{"compound": "Sr2SiO4", "space_group": "I4/mmm, no. 139", "method": "GGA-PBEsol", "directional harmonic mean hole mass ⟨1/mh*⟩⁻¹ [m₀]": 1.143, "G_Hill [GPa]": 84.47, "polycrystalline Young's modulus (Hill) [GPa]": 210.7, "C11 [GPa]": 229.9, "C12 [GPa]": 93.53}
{"compound": "B2GaAl2N5", "space_group": "I-4m2", "method": "TM", "directional harmonic mean hole mass ⟨1/mh*⟩⁻¹ [m₀]": 0.716}
{"compound": "Ga2AlPSb2", "space_group": "I-4m2", "method": "GGA-PBEsol", "directional harmonic mean hole mass ⟨1/mh*⟩⁻¹ [m₀]": 0.113}
{"compound": "In3Ga3AlAs7", "space_group": "R3m, no. 160", "method": "r²SCAN", "remark": "doubtful: the gap is so narrow that the bands may be inverted", "directional harmonic mean hole mass ⟨1/mh*⟩⁻¹ [m₀]": 0.089}
{"compound": "KAgAu2Se2", "space_group": "C2/m, no. 12", "method": "HLE16", "directional harmonic mean hole mass ⟨1/mh*⟩⁻¹ [m₀]": 0.835}
{"compound": "CsKLi2Te2", "space_group": "P-3m1", "method": "r²SCAN", "directional harmonic mean hole mass ⟨1/mh*⟩⁻¹ [m₀]": 0.828}
{"compound": "BeZn3S4", "space_group": "I-42m, no. 121", "method": "r²SCAN", "directional harmonic mean hole mass ⟨1/mh*⟩⁻¹ [m₀]": 0.449, "total energy with respect to the P-43m structure [meV/atom]": -8.23}
{"compound": "RbAuTeSe2", "space_group": "C2/c, no. 15", "method": "r2SCAN+D3(BJ)-ATM", "directional harmonic mean hole mass ⟨1/mh*⟩⁻¹ [m₀]": 0.631}
{"compound": "CaMgSn2O6", "space_group": "R3, no. 146", "method": "mTASK", "remark": "doubtful", "directional harmonic mean hole mass ⟨1/mh*⟩⁻¹ [m₀]": 3.961}
{"compound": "Ba3Sr5Ge16", "space_group": "Pm, no. 6", "method": "r²SCAN", "directional harmonic mean hole mass ⟨1/mh*⟩⁻¹ [m₀]": 0.367}
{"compound": "NaBiSeTe", "space_group": "R3m, no. 160", "method": "GGA-PBEsol", "remark": "doubtful: two programs disagree under PBEsol", "directional harmonic mean hole mass ⟨1/mh*⟩⁻¹ [m₀]": 0.549}
{"compound": "Cd4SSe2Te", "space_group": "I-42m, no. 121", "method": "GGA-PBEsol", "directional harmonic mean hole mass ⟨1/mh*⟩⁻¹ [m₀]": 0.168, "G_Hill [GPa]": 15.53, "polycrystalline Young's modulus (Hill) [GPa]": 42.31, "C11 [GPa]": 63.18, "C12 [GPa]": 45.03, "C13 [GPa]": 45.22}
{"compound": "Li2ZnBr4", "space_group": "I-4, no. 82", "method": "LAK", "remark": "doubtful", "directional harmonic mean hole mass ⟨1/mh*⟩⁻¹ [m₀]": 1.214}
{"compound": "HgMg3TeSe3", "space_group": "Amm2, no. 38", "method": "r²SCAN", "directional harmonic mean hole mass ⟨1/mh*⟩⁻¹ [m₀]": 0.318, "Γ-point frequency of the computational cell's topmost phonon branch [1/cm]": 303.4, "enthalpy of mixing ΔH_mix from the Amm2 end members HgMg3Te4 and HgMg3Se4 [meV/atom]": 0.634}
{"compound": "GaAlPSb", "space_group": "P222_1, no. 17", "method": "r²SCAN", "directional harmonic mean hole mass ⟨1/mh*⟩⁻¹ [m₀]": 0.195, "Γ-point frequency of the computational cell's topmost phonon branch [1/cm]": 385.1}
{"compound": "HgSiF6", "space_group": "R-3, no. 148", "method": "r2SCAN+rVV10", "directional harmonic mean hole mass ⟨1/mh*⟩⁻¹ [m₀]": 2.626}
{"compound": "RbKLaYO4", "space_group": "P2/m", "method": "TASK", "directional harmonic mean hole mass ⟨1/mh*⟩⁻¹ [m₀]": 1.302}
{"compound": "HgHfO3", "space_group": "R-3c", "method": "vdW-DF2", "directional harmonic mean hole mass ⟨1/mh*⟩⁻¹ [m₀]": 3.643, "G_Hill [GPa]": 72.04, "polycrystalline Young's modulus (Hill) [GPa]": 187.7, "Γ-point frequency of the computational cell's topmost phonon branch [1/cm]": 722.7, "ν_VRH": 0.303, "isotropic aggregate VP [km/s]": 5.029}
{"compound": "KRbLaYTe4", "space_group": "P2/m", "method": "DFT-LDA", "directional harmonic mean hole mass ⟨1/mh*⟩⁻¹ [m₀]": 0.381, "enthalpy of mixing ΔH_mix from the P2/m end members Rb2LaYTe4 and K2LaYTe4 [meV/atom]": 7.861}
{"compound": "LiCaAs", "space_group": "P-6m2, no. 187", "method": "GGA-PBEsol", "remark": "doubtful: the gap is so narrow that the bands may be inverted", "directional harmonic mean hole mass ⟨1/mh*⟩⁻¹ [m₀]": 0.716}
{"compound": "YSc2Ga2N5", "space_group": "R-3m, no. 166", "method": "GGA-PBEsol", "directional harmonic mean hole mass ⟨1/mh*⟩⁻¹ [m₀]": 0.635, "G_Hill [GPa]": 88.24, "polycrystalline Young's modulus (Hill) [GPa]": 231.3, "C11 [GPa]": 375.6, "C12 [GPa]": 139.2}
{"compound": "ZrTiPt2Si2", "space_group": "P-4m2, no. 115", "method": "GGA-PBEsol", "directional harmonic mean hole mass ⟨1/mh*⟩⁻¹ [m₀]": 0.611, "G_Hill [GPa]": 70.22, "polycrystalline Young's modulus (Hill) [GPa]": 185.5, "C11 [GPa]": 278.8, "C12 [GPa]": 101.5}
{"compound": "Tl2PdHgCl6", "space_group": "C2/m, no. 12", "method": "DFT-LDA", "directional harmonic mean hole mass ⟨1/mh*⟩⁻¹ [m₀]": 1.187, "G_Hill [GPa]": 9.41, "polycrystalline Young's modulus (Hill) [GPa]": 26.13, "ν_VRH": 0.388, "isotropic aggregate VP [km/s]": 2.854}
{"compound": "Ba4ZnO5", "space_group": "I4, no. 79", "method": "AK13", "directional harmonic mean hole mass ⟨1/mh*⟩⁻¹ [m₀]": 1.698}
{"compound": "MgCd4SeTe4", "space_group": "Imm2, no. 44", "method": "GGA-PBEsol", "directional harmonic mean hole mass ⟨1/mh*⟩⁻¹ [m₀]": 0.193, "G_Hill [GPa]": 13.94, "polycrystalline Young's modulus (Hill) [GPa]": 37.64, "ν_VRH": 0.350, "isotropic aggregate VP [km/s]": 3.342}
{"compound": "GaB3As2PSb", "space_group": "Cm", "method": "r²SCAN", "remark": "doubtful: the gap is so narrow that the bands may be inverted", "directional harmonic mean hole mass ⟨1/mh*⟩⁻¹ [m₀]": 0.532}
{"compound": "Sr2ScNbO6", "space_group": "C2/m, no. 12", "method": "r²SCAN", "remark": "doubtful", "directional harmonic mean hole mass ⟨1/mh*⟩⁻¹ [m₀]": 2.131}
{"compound": "Sc2In3AlN6", "space_group": "C2/m, no. 12", "method": "GGA-PBEsol", "directional harmonic mean hole mass ⟨1/mh*⟩⁻¹ [m₀]": 0.474, "G_Hill [GPa]": 115.3, "polycrystalline Young's modulus (Hill) [GPa]": 289.6, "ν_VRH": 0.256, "isotropic aggregate VP [km/s]": 7.288}
{"compound": "CsKTe", "space_group": "F-43m, no. 216", "method": "WC", "remark": "doubtful", "directional harmonic mean hole mass ⟨1/mh*⟩⁻¹ [m₀]": 2.139}
{"compound": "BaSrSe2O8", "space_group": "R-3, no. 148", "method": "GGA-PBEsol", "directional harmonic mean hole mass ⟨1/mh*⟩⁻¹ [m₀]": 2.692, "G_Hill [GPa]": 18.58, "polycrystalline Young's modulus (Hill) [GPa]": 48.86, "C11 [GPa]": 72.12, "C12 [GPa]": 38.92}
{"compound": "SrLaNS", "space_group": "R3m, no. 160", "method": "WC", "directional harmonic mean hole mass ⟨1/mh*⟩⁻¹ [m₀]": 1.110}
{"compound": "Hg2Zn2S3Se", "space_group": "R3m, no. 160", "method": "HLE16", "directional harmonic mean hole mass ⟨1/mh*⟩⁻¹ [m₀]": 0.459}